Computed values

crystal	case	method	remark	energy change of reaction from isolated reactants to adsorbed products [eV]	energy of the separated products relative to the separated reactants [eV]
OH-terminated amorphous HfO$_2$ (6.7 OH nm⁻²)	reaction [C3H7O]* + Hf(NMe2)4 → NMe2* + [C3H7O]Hf(NMe2)3 (Hf(NMe2)4 = tetrakis(dimethylamido)hafnium) at a full inhibitor layer of isopropanol (bound by iPrOH + OH* → C3H7O* + H2O; 5.0 per nm²), less one molecule per cell,, 1.19 nm² cell	HSE06-D3(BJ)//r2SCAN+rVV10	not checked against measurements; one patch of a glass that a learned potential made	-0.20	0.53